Computed values

[DFT-PBEsol] monoclinic CASN (CaAlSiN3) [#4]: hole mass (harmonic mean over directions) = 1.814 m_e, shear modulus (Hill average) = 92.58 GPa, Young's modulus (Hill average) = 236.1 GPa, Poisson's ratio (Hill average) = 0.275, longitudinal speed of sound in a polycrystal = 9.584 km/s
[DFT-PBEsol] ScHf4Zn5 [P4/mmm]: elastic constant C33 = 147.3 GPa, elastic constant C44 = 84.19 GPa, Poisson's ratio (Hill average) = 0.310, longitudinal speed of sound in a polycrystal = 4.218 km/s, transverse speed of sound in a polycrystal = 2.213 km/s, elastic Debye temperature = 284.5 K
[DFT (LDA)] monoclinic Sc2Y2As2BiSb [#6] (remark: doubtful: it includes the strain energy of another functional's geometry): energy of mixing from ScYAsSb and ScYAsBi in the R3m structure = 1.086 meV/atom
[DFT (LDA)] (11-20) rhombohedral ordered Cd0.5Hg0.5S surface [#160], slab thickness = 8.3 Å: electron affinity = 5.0 eV
[DFT-PBEsol] hexagonal URuSn [#189]: net moment = 0.4 μB per atom
[DFT-PBEsol] (100) monoclinic Co2Pt5Ni3 surface [#12], slab thickness = 16.3 Å: net moment = 0.8 μB per atom
[DFT-PBEsol] monoclinic PdCuP2O7 [#5] (remark: not the ground state): lattice constant a = 7.781 Å, lattice constant b = 8.197 Å, lattice constant c = 5.029 Å
[DFT-r2SCAN] CoCu2 [P-6m2], (11-20) surface, 7.4 Å film: surface energy = 2.0 J/m²
[r²SCAN+SOC] tetragonal Ba2IrAgN [#123], neutral vacancy on the N sublattice, simulation box of 30 atoms: density of states within about 0.4 eV of the Fermi level = 0.442 states/eV per atom
[DFT-PBEsol] (11-20) trigonal AlGeP surface [#156], slab thickness = 9.8 Å: computed smallest direct gap = 0.385 eV
[DFT-PBEsol] bowieite (rhodium(III) sulfide), (010) facet, slab thickness = 6.0 Å: work function = 5.5 eV
[DFT-HSE06] monoclinic ordered CdS0.6Te0.4 [#8], neutral S-on-Cd antisite defect (site 4 of 5), 30-atom host supercell, chemical potentials taken from the elemental phases: defect formation energy = 2.9 eV
[r²SCAN+D3(BJ)] monoclinic InGa5TeSe5 [#8]: computed band gap = 1.2 eV
[MACE-MPA-0 (machine-learned potential)] Cd4Se3Te [R3m], P substituting for Se (site 3 of 3), 1 in 12: substitution energy = 1.3 eV
[DFT-r2SCAN] tetragonal uranium oxytelluride (UOTe) [#129], neutral vacancy on the O sublattice, simulation box of 24 atoms: spin polarisation near the Fermi level = 92.42 %, net spin moment of the cell = 17.98 μB, largest spin moment on one atom = 2.296 μB
[DFT-r2SCAN] orthorhombic ScZr2PdCu2Al3 [#38], In at the Pd position, 1 out of 4: lattice constant a = 4.070 Å, lattice constant b = 11.43 Å, lattice constant c = 6.647 Å, mean distance from the doped site to its 9 nearest neighbours = 2.794 Å, change in volume per atom = 1.549 %
[BEEF-vdW] hexagonal Zr5Pb3S [#193], Se at the S position, 1 out of 4: density of states within about 0.4 eV of the Fermi level = 0.559 states/eV per atom
[SOGGA] (100) tetragonal Li2BaSiTe4 surface [#121], slab thickness = 11.2 Å (remark: doubtful: it includes the strain energy of another functional's geometry): surface energy = 0.4 J/m²
[r²SCAN+D3(BJ)] ZrV4Ru5 [P4/mmm]: volume = 14 Å³ per atom
[N12-SX] CdZn3S3Se [Cm], (010) surface, 5.9 Å film: ionization potential = 6.6 eV
[DFT (LDA)] Y2Fe3RuAs2P2 [C2]: density of states within about 0.4 eV of the Fermi level = 0.587 states/eV per atom
[DFT-PBEsol] orthorhombic HfPdAu2 [#59]: bulk modulus = 184 GPa
[HSE12s] (110) tetragonal Ti4Ru5Ga surface [#123], slab thickness = 6.5 Å: computed band gap = 0.0 eV
[DFT-PBEsol] orthorhombic SrScCuSeTe2 [#63], neutral Cu-on-Se antisite defect, simulation box of 36 atoms: mean outward shift of the defect site's first shell of neighbours = 0.079 Å, largest shift of a host atom = 0.105 Å
[DFT-PBEsol] (10-10) hexagonal ordered PdIn0.5Ga0.5 surface [#194], slab thickness = 10.8 Å: density of states within about 0.2 eV of the Fermi level = 0.390 states/eV per atom
[DFT-r2SCAN] cubic PdAgZn2 [#225], Cu at the Pd position, 1 out of 8: density of states within about 0.4 eV of the Fermi level = 0.279 states/eV per atom
[MACE-MPA-0 (machine-learned potential)] tetragonal ordered YIn1.5Al1.5N4 [#81], neutral interstitial O, 32-atom host supercell, chemical potentials taken from the elemental phases: defect formation energy = -0.5 eV
[DFT-r2SCAN] In2S3, sheet: ionization potential = 7.1 eV
[N12] orthorhombic CrCo2Ge [#65]: density of states within about 0.4 eV of the Fermi level = 0.792 states/eV per atom, spin polarisation near the Fermi level = 71.69 %, largest spin moment on one atom = 2.104 μB
[DFT-r2SCAN] Cs2NaFeBr6 [I4/mmm], Ba substituting for Cs, 1 in 6 (remark: not the ground state): lattice constant a = 7.714 Å, lattice constant c = 10.85 Å, mean distance from the doped site to its 12 nearest neighbours = 3.723 Å, change in volume per atom = -1.623 %
[DFT-r2SCAN] orthorhombic calcium indate (CaIn2O4) [#63], P at the O position (next to 2 Ca and 3 In), 1 out of 16: net spin moment of the cell = 1 μB, largest spin moment on one atom = 0.404 μB
[DSH] triclinic barium pyrovanadate (Ba2V2O7) [#2], Ti at the vanadium position (5-fold site), 1 out of 8: computed widest gap near the Fermi level = 4.771 eV, computed gap between filled and empty levels = 4.771 eV, net spin moment of the cell = 1 μB, largest spin moment on one atom = 0.829 μB